Formula, Space group, Case, Method, Remark, Result
TiS, P63/mmc, "(10-10) surface, 11.0 Å film", PBE, doubtful: it includes the strain energy of another functional's geometry, surface energy σ 1.06 J/m^2
TiBi2AlO6, R-3, "(11-20) surface, 5.5 Å film", PBEsol, -, IP 3.59 eV
PbGeCSi, P3m1, "(11-20) surface plane, 5.7 Å thick film", optB88-vdW, doubtful: it includes the strain energy of another functional's geometry, surface energy σ 0.94 J/m^2
Zn5S4Te, I-4m2, "(100) surface plane, 7.8 Å thick film", PBEsol, "doubtful: the cells may differ in a second way, such as a distortion that only some of them made, so their differences needn't come from the stated change", electron affinity χ 3.63 eV
BaSrF4, Pmn21, -, PET-MAD-S 1.6 (machine-learned potential), -, Voigt–Reuss–Hill shear modulus 23.16 GPa; Young's modulus E in the Hill approximation 61.53 GPa; VRH Poisson's ratio 0.329; longitudinal sound velocity vl (polycrystalline) 4.223 km s⁻¹; vt (polycrystal) 2.134 km s⁻¹; Debye characteristic temperature from elastic data 280.5 K
KHgAs, P63/mmc, "neutral H interstitial, 24-atom cell, from the pure elements", PET-OMat-S+D3(BJ) (machine-learned potential), -, defect formation enthalpy ΔHf 0.33 eV
SnGeBi4Se8, Cm, "two-dimensional structure, 1 layer thick", r²SCAN+D3(BJ), doubtful: the gap is so narrow that the bands may be crossed or inverted, calculated Eg 0.10 eV
InGaAl2O6, R3, "Mg substituting for Al (site 2 of 2), 1 in 8", MACE-MPA-0 (machine-learned potential), -, substitution energy 1.99 eV
cubic lanthanum oxide, Ia-3, "O_i× defect, supercell of 40 atoms, under lanthanum-rich conditions", PET-OMat-S (machine-learned potential), -, defect formation enthalpy ΔHf 6.25 eV
BaSnF4, P4/nmm, -, PBE0@PBE, -, calculated widest DOS gap near the Fermi level EF 5.178 eV; calculated gap between the highest occupied and lowest unoccupied levels 5.178 eV
RbKCl2, P4/mmm, "(110) surface plane, 12.5 Å thick film", MACE-MPA-0 (machine-learned potential), -, surface energy σ 0.13 J/m^2
TaNbO5, Pm, "N_O defect (next to 2 Ta), substituted fraction x = 1/20", HSE06@PBE, -, calculated gap between the highest occupied and lowest unoccupied levels 2.108 eV; net magnetic moment of the simulation cell (spin only) 1 μB; maximum atom-resolved spin moment 0.264 μB